(100)-oriented silicon (2×1 surface, 1 NH2 + 1 H on each dimer, all NH2 on one side of the dimer row), etch step (*Si)2(*SiH)Si(NH2) + HCl(g) → (*Si)2(*SiH)SiCl + NH3(g) (HCl replacing NH2), simulation box with 1.18 nm² in-plane area by r²SCAN+rVV10 (remark: the saddle covers only a later part of the step) → Si-Cl distance at the transition state (a bond that the reaction forms) 2.15 Å, N-H distance at the transition state (a bond that the reaction forms) 1.01 Å, Cl-H distance at the transition state (a bond that the reaction breaks) 2.80 Å, Si-N distance at the transition state (a bond that the reaction breaks) 2.59 Å
amorphous SiO2 with 4.1×10¹⁴ F atoms/cm², etch step (*O)2SiF2 + Cl(g) → (*O)SiClF2 + *O• (Cl• breaking the Si-O back bond, from the Si side; once the site has reacted with 1 HF), site with one Si atom initially bonded to two F (1.56, 1.57 Å) and two O (1.60, 1.60 Å), 1.45 nm² surface cell by r²SCAN+rVV10 (remark: one patch of a glass that a learned potential made; one site of one small amorphous model; the surface is metastable, as it has a lower form) → Si-Cl distance at the transition state (a bond that the reaction forms) 2.07 Å, Si-O distance at the transition state (a bond that the reaction breaks) 2.28 Å, lower bound on the transition state's imaginary frequency 84 cm-1